Compound  Symmetry  System  Method  Remark  Result
monoclinic HfO2, space group P21/c, with Al on 6.25% and Mo on 3.12% of cation sites  -  relaxed lattice parameters and positions (zero stress), one Hf29Al2MoO64 SQS, no configurational averaging  HSE06  not checked against measurements  shortest edge of the pseudocubic cell 5.100 Å; middle edge of the pseudocubic cell 5.124 Å; longest edge of the pseudocubic cell 5.313 Å
wurtzite GaN  P63mc  P on N's site next to interstitial Ga, charge +3, Cs symmetry, local vibrational mode: the highest of 3, mainly a stretch of Ga-P, in a phonon gap  PBEsol at r²SCAN's lattice  its lab check passed, but had no case like this  harmonic wavenumber 439 cm-1